{"compound": "B₄Ni₆Sc", "space_group": "I-42m, No. 121", "method": "DFT-r2SCAN", "DOS at the Fermi level [per eV per atom]": 0.45}